With r²SCAN, we obtain for Nd2Pt2O7(331) in #227 (terminated by 2 O, with O beneath, from the bulk band edges) (remark: 4f levels left out) an ionization energy of 5.5 eV.

Calculations on BaF3(010) in #59 (F-terminated, with BaF beneath, from the bulk band edges) with HSE yield an ionization energy of 9.3 eV.

With HSE, we obtain for the (11-20) surface of Nd3CuSnS7 in P63 (ending in half a plane of Cu2Sn2S2 over 2 S, from the bulk band edges) (remark: 4f levels left out) an ionization energy of 6.2 eV.

Calculations on C12H12Br3N2Sb(001) in #2 (Br-terminated, with 2 H beneath, from the bulk band edges) with HSE yield an ionization energy of 6.0 eV.

Calculations on γ-lithium iodate(100) (Li-terminated, with O beneath, from the bulk band edges) with HSE yield an ionization energy of 7.5 eV.

With r2SCAN+rVV10, we obtain for Na3HoCl6(010) in #14 (Cl-terminated, with Cl beneath, from the bulk band edges) (remark: 4f levels left out) an ionization energy of 8.1 eV.

With r²SCAN, we obtain for the (001) surface of Cu2MgSiSeS3 in Cm (ending in half a plane of Cu over 2 S, from the bulk band edges) an ionization energy of 4.9 eV.

With HSE, we obtain for the (010) surface of BaAs2O6 in C2/c (ending in 2 O over As, from the bulk band edges) an ionization energy of 9.1 eV.

Calculations on the (100) surface of CsBiNb2O7 in Pmc21 (ending in half a plane of Cs over O, from the bulk band edges) with r²SCAN yield an ionization energy of 4.2 eV.

Calculations on FeSnF4(100) in #2 (terminated by half a plane of Fe, with F beneath, from the bulk band edges) with HSE yield an ionization energy of 5.3 eV.

Calculations on the (100) surface of LiVO(PO4) in Pnma (ending in O over O, 2 Li and O, from the bulk band edges) with r2SCAN+U yield an ionization energy of 6.3 eV.

With r2SCAN+rVV10, we obtain for Mg3Hg2Se5(001) in #119 (terminated by half a plane of Hg, with Se and Hg beneath, from the bulk band edges) an ionization energy of 5.6 eV.

With r²SCAN, we obtain for the (001) facet of thenardite (disodium sulfate) in #70 (terminated by 2 O, with Na2S beneath, from the bulk band edges) an ionization energy of 7.4 eV.

With r2SCAN+rVV10, we obtain for CdZnTe2(31-3) in #8 (CdZnTe2-terminated, with CdZnTe2 beneath, from the bulk band edges) an ionization energy of 5.4 eV.

With HSE, we obtain for the (010) facet of thortveitite (scandium pyrosilicate) (Sc-terminated, with 2 O beneath, from the bulk band edges) an ionization energy of 7.3 eV.

Calculations on Cs2NaC6N9(10-10) in #176 (N-terminated, with Cs2C2N2 beneath, from the bulk band edges) with r²SCAN yield an ionization energy of 5.8 eV.

Calculations on manganese orthoborate(001) in #58 (Mn-terminated, with 2 O beneath, from the bulk band edges) with r2SCAN+U yield an ionization energy of 4.8 eV.

With HSE, we obtain for BaSr2Y6O12(11-20) in #174 (terminated by half a plane of BaSr2, with 2 O and O beneath, from the bulk band edges) an ionization energy of 4.4 eV.

With r²SCAN, we obtain for the (10-1) surface of BaLaBS4 in P21/m (ending in B over S, from the bulk band edges) an ionization energy of 5.1 eV.

With HSE, we obtain for indium oxide fluoride(001) in #70 (terminated by half a plane of F, with O beneath, from the bulk band edges) an ionization energy of 9.3 eV.

With HSE, we obtain for the (101) surface of Ga2Se3 in I41md (ending in half a plane of Ga over 3 Se, from the bulk band edges) an ionization energy of 5.7 eV.

Calculations on MgZn2F6(001) in #136 (ZnF2-terminated, with MgF2 beneath, from the bulk band edges) with HSE yield an ionization energy of 9.0 eV.

With r²SCAN, we obtain for In4GeS4(110) in #205 (terminated by half a plane of In2Ge2S2, with In beneath, from the bulk band edges) an ionization energy of 6.1 eV.

Calculations on AuRhS2(11-20) in #166 (AuRhS2-terminated, with AuRhS2 beneath, from the bulk band edges) with r²SCAN yield an ionization energy of 5.8 eV.

Calculations on Cu4In3AlSe8(001) in #1 (Se-terminated, with In and Se beneath, from the bulk band edges) with HSE yield an ionization energy of 5.6 eV.

Calculations on ScIn(AsO4)2(101) in #119 (Sc-terminated, with 2 O beneath, from the bulk band edges) with r²SCAN yield an ionization energy of 7.1 eV.

With HSE, we obtain for the (01-11) surface of Fe2ScF9 in P-3m1 (ending in half a plane of F over Fe2ScF6, from the bulk band edges) an ionization energy of 11.7 eV.

With r²SCAN, we obtain for ZnBeSe2(110) in #33 (BeSe-terminated, with BeSe beneath, from the bulk band edges) an ionization energy of 6.1 eV.

Calculations on Ba4CoNbO8(111) in #65 (O-terminated, with 2 Ba beneath, from the bulk band edges) with r2SCAN+U yield an ionization energy of 3.7 eV.

With HSE, we obtain for the (001) surface of Ba5As4 in Cmce (ending in 2 Ba over As, from the bulk band edges) an ionization energy of 2.2 eV.

With HSE, we obtain for the (001) surface of Sr2Cu3O4Cl2 in I4/mmm (ending in half a plane of Cl over Sr, from the bulk band edges) an ionization energy of 6.0 eV.

With r²SCAN, we obtain for Al2GeS(001) in #122 (terminated by half a plane of Al, with GeS beneath, from the bulk band edges) an ionization energy of 5.8 eV.